DFT results

compound & symmetry & theory & remark & result \\
\hline
K1 Na1 S1 & #62 & DFT (r2SCAN) & - & volumetric mass density 1.518 g cm⁻³; average nearest-neighbor distance ⟨dNN⟩ 2.779 Å; lattice parameter a 10.18 Å; b lattice parameter 6.026 Å; length of lattice vector c 6.719 Å; mean bond length between the Na site and its 2 nearest neighbours 2.615 Å \\
KNbS3 & R-3 & DFT (PBEsol) & doubtful & mean high-frequency relative permittivity 7.985; long-wavelength refractive index n∞ averaged over polarisation directions 2.826 \\
C1 Ge1 Ti2 & #160 & LAK & - & DOS within ~0.2 eV of EF 0.413 states/eV per atom; mean Fermi speed 4.964 10⁵ m/s \\
double perovskite LiLa2NbO6 & - & DFT (PBEsol) & - & theoretical band-gap energy 3.5 eV \\
Ba1 F5 Y1 & #123 & DFT (PBEsol) & - & volume 14 Å3/atom \\
Hg3 Mg1 Te5 Zn1 & #160 & hybrid DFT (HSE06) & - & theoretical band-gap energy 0.5 eV \\
Bi1 Ir1 S1 & #29 & DFT (PBEsol) & - & volume 19 Å3/atom \\
Ca2 O4 Pt1 & #55 & MACE-MPA-0 (machine-learned potential) & - & incompressibility 110 GPa \\